DFT results

formula & symmetry & theory & result \\
\hline
Cu2CdSiTe2S2 & C2 & r²SCAN & mean Bader charge (Cu) 0.40 e; mean Bader charge (Cd) 0.77 e; mean Bader charge (Si) 1.70 e; mean Bader charge (Te) -0.49 e; mean Bader charge (S) -1.14 e \\
NiRhRuO6 & P-31c, #163 & HSE06 & sizes of the largest moments within atomic spheres (Ni) 1.69 μB; sizes of the largest moments within atomic spheres (Ru) 1.45 μB; sizes of the largest moments within atomic spheres (Rh) 0.69 μB; sizes of the largest moments within atomic spheres (O) 0.35 μB \\
La2Mg2Rh4B & I4/mmm & r²SCAN & formation energy -0.6 eV/atom \\
SrIn5Ga & P4/mmm & r²SCAN & quadrupole coupling size (Ga) 2.46 MHz; highest NQR line (Ga) 1.23 MHz \\
Li2MnIrO6 & C2, #5 & r2SCAN+U & formation energy -1.6 eV/atom \\
CuZn & Pnma & r²SCAN & nearest neighbours (Cu–Zn) 2.56 Å \\
YMgNpO6 & P-31c, #163 & r2SCAN shifted to the HSE06 gap with spin–orbit coupling & refractive index at 589 nm (across c) 2.22; refractive index at 589 nm (along c) 2.13 \\
Mn6FeCo5 & Immm, #71 & r²SCAN & elastic constant (C11) 325 GPa; elastic constant (C12) 116 GPa; elastic constant (C13) 72.7 GPa; elastic constant (C22) 267 GPa; elastic constant (C23) 123 GPa; elastic constant (C33) 325 GPa \\
Y2Cu2Si & C2/c & r²SCAN & electrons per atom (filled shells, Y 4d) 2.2; band centre from the Fermi level (filled shells, Y 4d) -2.26 eV; electrons per atom (filled shells, Cu 3d) 9.7; band centre from the Fermi level (filled shells, Cu 3d) -3.63 eV; electrons per atom (filled shells, Si 3p) 3.4; band centre from the Fermi level (filled shells, Si 3p) -3.07 eV \\
Sc2Zn5Sn & Cmcm, #63 & r²SCAN & calculated band gap 0.0 eV \\
CsRb5ZnFeO5 & Cm, #8 & r2SCAN+U & hole mass (along b) 48 m_e \\
Ac6ReO12 & R-3, #148 & r²SCAN & volume 18 Å³/atom \\
PtCuAg2 & P4mm, #99 & r²SCAN & absorption of a small sphere in water (400 to 700 nm) 22 μm²/μm³; absorption of a small sphere in water (700 to 1350 nm) 4.8 μm²/μm³ \\
TaPt6Zn & P4/mmm & r²SCAN & electrons per atom (filled shells, Ta 5d) 3.8; band centre from the Fermi level (filled shells, Ta 5d) -4.13 eV; electrons per atom (filled shells, Pt 5d) 9.0; band centre from the Fermi level (filled shells, Pt 5d) -3.70 eV; electrons per atom (filled shells, Zn 3d) 10; band centre from the Fermi level (filled shells, Zn 3d) -7.22 eV \\
Nb5S2 & C2/c, #15 & r²SCAN & interband ε2 (0.5 eV) 85; interband ε2 (0.75 eV) 58; interband ε2 (1 eV) 45; interband ε2 (1.25 eV) 39; interband ε2 (1.5 eV) 34; interband ε2 (2 eV) 28 \\
double perovskite K2LiScF6 & - & r²SCAN & formation energy -3.6 eV/atom \\